{"formula": "ordered Ba0.5Sr1.5Ag2Se3", "sg": "Cm", "xc": "r2SCAN+D3(BJ)-ATM", "conduction-band effective mass [m0]": 0.19}
{"formula": "AlB4N5", "sg": "I-4m2", "xc": "LDA", "conduction-band effective mass [m0]": 0.50}
{"formula": "ordered Hg0.5Zn0.5Se0.75Te0.25", "sg": "C2", "xc": "r2SCAN", "conduction-band effective mass [m0]": 0.04}
{"formula": "SrAlGaGe2O8", "sg": "P3", "xc": "AK13", "conduction-band effective mass [m0]": 0.64}